First-principles data

Within harmonic transition-state theory on rev-vdW-DF2, the reaction Ru(dmbd)(CO)3* → Ru(CO)3* + dmbd* on Ru(0001) precovered with 7.5 O per nm² (1.59 nm² cell, dmbd: 2,3-dimethylbutadiene) (remark: this method missed its lab check on clean surfaces' barriers; an adsorbed state may be short-lived; a lower path may have been missed; only an estimate, as no saddle converged; may be too fast, as any rise to the separated fragments isn't counted) is found to have a log10 of the forward rate constant in s⁻¹ (200 °C) of -2.6, a log10 of the forward rate constant in s⁻¹ (300 °C) of 0.6 and a log10 of the forward rate constant in s⁻¹ (400 °C) of 2.8.

Within harmonic transition-state theory on rev-vdW-DF2, the reaction MoO(C6H6)* → Mo(C6H6)* + O* on Mo(321) (remark: this method missed its lab check on barriers; only an estimate, as no saddle converged) is found to have a log10 of the forward rate constant in s⁻¹ (200 °C) of 5.3, a log10 of the forward rate constant in s⁻¹ (300 °C) of 6.7, a log10 of the forward rate constant in s⁻¹ (400 °C) of 7.6 and a log10 of the backward rate constant in s⁻¹ (300 °C, per site at unit coverages) of 8.6.

Within harmonic transition-state theory on r²SCAN+rVV10//rev-vdW-DF2, the bond scission of adsorbed CH3C(CH)(CH3)NH2 that gives CH3C(C)(CH3)NH2* and H* on rhodium (111) (remark: the same calculation in rev-vdW-DF2 missed its lab check on barriers; the slab's lower magnetic state isn't used) is found to have a log10 of the forward rate constant in s⁻¹ (200 °C) of 11.0, a log10 of the forward rate constant in s⁻¹ (300 °C) of 11.4, a log10 of the forward rate constant in s⁻¹ (400 °C) of 11.7 and a log10 of the backward rate constant in s⁻¹ (300 °C, per site at unit coverages) of 7.2.

the reaction Ni(dmap)* + H* → Ni* + Hdmap* on Ni(111) (Hdmap: 1-dimethylamino-2-propanol, dmap: 1-dimethylamino-2-propoxide) was studied in harmonic transition-state theory on RPBE//rev-vdW-DF2, where its log10 of the forward rate constant in s⁻¹ (200 °C, per site at unit coverages) equals -9.7, its log10 of the forward rate constant in s⁻¹ (300 °C, per site at unit coverages) equals -5.8, its log10 of the forward rate constant in s⁻¹ (400 °C, per site at unit coverages) equals -3.0 and its log10 of the backward rate constant in s⁻¹ (300 °C, per site at unit coverages) equals 4.9.

the reaction ring-C6* → chain-C6* on Al-terminated Al3Ti(110) (chain-C6: a chain of bare carbon atoms, ring-C6: a ring of bare carbon atoms) was studied in harmonic transition-state theory on rev-vdW-DF2 (remark: this method missed its lab check on barriers; the surface itself rearranges), where its log10 of the forward rate constant in s⁻¹ (200 °C) equals 4.1, its log10 of the forward rate constant in s⁻¹ (300 °C) equals 5.8, its log10 of the forward rate constant in s⁻¹ (400 °C) equals 7.0 and its log10 of the backward rate constant in s⁻¹ (300 °C) equals 0.3.

the reaction CH2CO* → CH2C* + O* on Ir(111) was studied in harmonic transition-state theory on rev-vdW-DF2 (remark: this method missed its lab check on barriers), where its log10 of the forward rate constant in s⁻¹ (200 °C) equals -0.7, its log10 of the forward rate constant in s⁻¹ (300 °C) equals 1.7, its log10 of the forward rate constant in s⁻¹ (400 °C) equals 3.4, its log10 of the backward rate constant in s⁻¹ (300 °C, per site at unit coverages) equals -0.5 and its log10 of the reaction probability per collision from the gas (300 °C) equals -1.0.

splitting of WO(CH3)Cl3* into co-products WOCl3* and CH3* on the (110) face of tungsten was studied in harmonic transition-state theory on r²SCAN+rVV10//rev-vdW-DF2 (remark: the same calculation in rev-vdW-DF2 missed its lab check on barriers; no saddle, as the path falls straight to the products; further bonds break past the saddle), where its log10 of the forward rate constant in s⁻¹ (200 °C) equals 12.7, its log10 of the forward rate constant in s⁻¹ (300 °C) equals 12.8, its log10 of the forward rate constant in s⁻¹ (400 °C) equals 12.9 and its log10 of the backward rate constant in s⁻¹ (300 °C, per site at unit coverages) equals 2.1.

Within harmonic transition-state theory on r²SCAN+rVV10//rev-vdW-DF2, the decomposition of chemisorbed or physisorbed AlH3Cl to surface-bound AlH2Cl and H on Al/Sc-terminated Al3Sc(111) (remark: the same calculation in rev-vdW-DF2 missed its lab check on barriers; the saddle has no imaginary mode on a rigid slab; the saddle is mainly another motion than the bond's breaking) is found to have a log10 of the forward rate constant in s⁻¹ (200 °C) of 12.8, a log10 of the forward rate constant in s⁻¹ (300 °C) of 12.6, a log10 of the forward rate constant in s⁻¹ (400 °C) of 12.5 and a log10 of the backward rate constant in s⁻¹ (300 °C, per site at unit coverages) of 8.0.